Simulation summary

We ran DD-r2SCANH on RbNaO (P4/nmm) and found that its computed largest energy gap near the Fermi level is 5.081 eV and its computed highest occupied to lowest unoccupied eigenvalue gap is 5.081 eV.
We ran MACE-MPA-0 (machine-learned potential) on Ba2Ir2SO3 (Pm) (remark: doubtful: the cell and its end members may not have kept one structure) and found that its E$_{mix}$ (ref. BaIrO$_2$ and BaIrS$_2$, both Cmcm) is 56.77 meV atom⁻¹.
When a (010)-oriented LiSbS surface (P2$_1$/m) (film thickness 19.6 Å) is calculated with GGA-PBEsol, the WF is 4.27 eV.
When tin incorporated on the arsenic sublattice (site 1 of 4) in GaIn$_5$As$_4$Sb$_2$ (P3m1) (1 of 12 replaced) is calculated with GGA-PBEsol, the computed highest occupied to lowest unoccupied eigenvalue gap is 0.000 eV.